Calculated properties

| formula | space group | method | electron effective mass [mₑ] |
|---|---|---|---|
| rhombohedral Cd6HgS6Se | R3m, No. 160 | r2SCAN+rVV10 | 0.11 |
| CsLi2P | Pmmn | mTASK | 0.44 |